DFT results

TiTaW (P3m1); DFT-r2SCAN; C11 301 GPa; C12 176 GPa; C13 139 GPa; C33 301 GPa; C44 86.1 GPa; C14 -2.8 GPa
orthorhombic CaPtP2O7 (Imma, #74); DFT-r2SCAN; distance between the nearest phosphorus and oxygen atoms 1.48 Å; distance between the nearest platinum and oxygen atoms 2.04 Å; distance between the nearest calcium and oxygen atoms 2.27 Å
LiSrCuF6 (P312); DFT-r2SCAN; magnetisation μ_0M 0.20 T
monoclinic K3VO3Se (P2_1/m, #11); DFT-r2SCAN; avg. Bader charge (K) 0.84 e; avg. Bader charge (V) 2.06 e; avg. Bader charge (O) -1.13 e; avg. Bader charge (Se) -1.20 e
tetragonal Ho11In6Si4 (I4/mmm, #139); DFT-r2SCAN; ΔE_f -0.7 eV per atom
tetragonal Mn2AgAl3 (P4/mmm, #123); DFT-r2SCAN; K_0 103 GPa
tetragonal TaIr2Pd (P4/mmm, #123); DFT-r2SCAN; free-carrier plasma energy without interband screening 4.73 eV; minimum principal-axis bare plasma energy ħω_p,min 4.53 eV; solar absorptance of an opaque sample 41 %; visible light transmittance of a 10 nm film 10 %; energy width ΔE of the hyperbolic window 0.00 eV; interband ε_2 averaged over 800–2500 nm 29
tetragonal Nb8PdSi2Sb4 (I-42m, #121); DFT-r2SCAN; plasma energy 3.05 eV; square root of the mean-square Fermi velocity 3.61 ×10⁵ m/s; λ × ρ_0 20.4 ×10⁻¹⁶ Ω m²; lowest Drude plasma frequency 2.91 eV; ħω_p (max) 3.12 eV; ρλ along the most favorable axis 20.1 ×10⁻¹⁶ Ω m²
rhombohedral BaV6Se8 (R-3, #148); DFT-r2SCAN; magnetic moment 0.0 μB/atom
YMg4Rh5 (P4/mmm); DFT-r2SCAN; ΔE_f -0.5 eV per atom
monoclinic BaZnTeO5 (C2/c, #15); DFT-r2SCAN; mean Ba Bader volume 23.3 Å^3; mean Zn Bader volume 11.3 Å^3; mean Te Bader volume 8.5 Å^3; mean O Bader volume 14.4 Å^3
Nb5Ni4As4 (I4/m); DFT-r2SCAN; ρλ figure of merit along the worst transport axis 25.8 ×10⁻¹⁶ Ω m²
tetragonal CuZn2AlSe4 (I-42m, #121); DFT-r2SCAN; absolute value of the nuclear quadrupole coupling constant of zinc 0.612 MHz; highest pure quadrupole resonance frequency of zinc 0.184 MHz; principal EFG component V_zz at the Al site -0.088 ×10²¹ V/m²; aluminum electric field gradient (EFG) asymmetry parameter 0.00; absolute value of the nuclear quadrupole coupling constant of aluminum 0.311 MHz; highest pure quadrupole resonance frequency of aluminum 0.093 MHz
Ag3IrO4 (P4122); DFT-r2SCAN; ΔE_f -0.4 eV per atom
TlCuRhCl6 (C2); r2SCAN+rVV10 shifted to the HSE06 gap; refractive index extrapolated to infinite wavelength 2.14; ε_inf 4.58; index of refraction n for 589 nm light 2.63; birefringence Δn at long wavelengths 0.075; birefringence Δn at 589 nm 0.496; direct absorption onset at α = 1 μm⁻¹ 1.98 eV
monoclinic ordered Ba0.5Sr0.25Ca0.25Te (P2/m, #10); r2SCAN+rVV10; hole effective mass at 2° from the normal to the ab plane 0.60 mₑ; hole effective mass perpendicular to that direction 0.69 mₑ